[r²SCAN+rVV10] K3MnS4 (P-6): total magnetic moment per atom = 0.00 μ_B/atom
[r²SCAN+rVV10] CaMnO2 (Fd-3m): total magnetic moment per atom = 0.00 μ_B/atom
[DFT-r2SCAN] O6 Se2 Tc1 (Pa-3, cubic): total magnetic moment per atom = 0.00 μ_B/atom
[DFT-r2SCAN] Li10Ca2O7 (P-3m1): total magnetic moment per atom = 0.00 μ_B/atom
[r²SCAN+rVV10] KAg2SI (Fmm2): total magnetic moment per atom = 0.00 μ_B/atom
[DFT-r2SCAN] aluminium vanadate (C2/m, monoclinic): total magnetic moment per atom = 0.00 μ_B/atom
[r²SCAN+rVV10] Pb2Mg5Se7 (R-3m): total magnetic moment per atom = 0.00 μ_B/atom
[DFT-r2SCAN] ZnFe3O6 (R3): total magnetic moment per atom = 0.10 μ_B/atom
[DFT-r2SCAN] B1 Ni3 W2 (P6_3/mmc, hexagonal): total magnetic moment per atom = 0.25 μ_B/atom
[DFT-r2SCAN] As1 F1 Hg3 S4 (P6_3mc, hexagonal): total magnetic moment per atom = 0.00 μ_B/atom
[DFT-PBE] As1 Ti1 Zr1 (I4/mmm, tetragonal): total magnetic moment per atom = 0.00 μ_B/atom
[r²SCAN+U] F6 K1 Ti2 (P-1, triclinic) (remark: the magnetic order is undecided): total magnetic moment per atom = 0.33 μ_B/atom
[DFT-r2SCAN] Ba3 O13 Sb4 (R3m, rhombohedral): total magnetic moment per atom = 0.00 μ_B/atom
[DFT-r2SCAN] Ba3 Nb4 O12 (I4/mmm, tetragonal): total magnetic moment per atom = 0.00 μ_B/atom
[DFT-r2SCAN] EuRhPd (Imma): total magnetic moment per atom = 2.17 μ_B/atom
[DFT-r2SCAN] Hg1 N1 Ti3 (Cmcm, orthorhombic): total magnetic moment per atom = 0.00 μ_B/atom
[DFT-r2SCAN] TiCo2Zn (Fm-3m): total magnetic moment per atom = 0.00 μ_B/atom
[r²SCAN+rVV10] Pt4 Rb1 Sb2 (Cmmm, orthorhombic): total magnetic moment per atom = 0.00 μ_B/atom
[DFT-PBE] defect chalcopyrite CdGa2Te4 (I-4): total magnetic moment per atom = 0.00 μ_B/atom
[r²SCAN+U] Ba1 Co4 O8 (R-3, rhombohedral): total magnetic moment per atom = 0.00 μ_B/atom
[DFT-r2SCAN] Cr2 O11 Sr4 W2 (I4/mmm, tetragonal): total magnetic moment per atom = 0.00 μ_B/atom
[DFT-r2SCAN] silver aluminium selenide (R-3m, rhombohedral): total magnetic moment per atom = 0.00 μ_B/atom
[r²SCAN+rVV10] Cs2 Si1 Sn1 Te4 (I-42m, tetragonal): total magnetic moment per atom = 0.00 μ_B/atom
[DFT-PBE] Cu3 Os2 Ru4 (P-3m1, trigonal): total magnetic moment per atom = 0.00 μ_B/atom
[r²SCAN+rVV10] Bi2 F4 S1 (R-3m, rhombohedral): total magnetic moment per atom = 0.00 μ_B/atom
[DFT-r2SCAN] Al4 Ir2 Mn1 (I4_1/amd, tetragonal): total magnetic moment per atom = 0.00 μ_B/atom
[r²SCAN+rVV10] Mn1 Rb1 S4 Ta1 (Ama2, orthorhombic): total magnetic moment per atom = 0.00 μ_B/atom
[r²SCAN+D4] C6H9PN2 (Cm, monoclinic): total magnetic moment per atom = 0.00 μ_B/atom
[DFT-PBE] Cr1 La1 N2 (P4/mmm, tetragonal): total magnetic moment per atom = 0.00 μ_B/atom
[DFT-r2SCAN] lithium triborate (P1, triclinic): total magnetic moment per atom = 0.00 μ_B/atom
[DFT-r2SCAN] Cu1 Rb1 S1 (P6_3/mmc, hexagonal): total magnetic moment per atom = 0.00 μ_B/atom
[r²SCAN+U] F3 Fe2 O1 (C2/m, monoclinic): total magnetic moment per atom = 0.17 μ_B/atom